Simulation summary

Within r²SCAN+rVV10, Sr2NiH5(100) surface [I4mm] (t_film = 7.8 Å) is found to have a surface formation energy of 0.88 J/m2.
Within r2SCAN, YNi2Zn [Pmma] is found to have a lattice parameter along the a axis of 4.917 Å, a lattice parameter b of 3.930 Å and a unit-cell parameter c of 6.582 Å.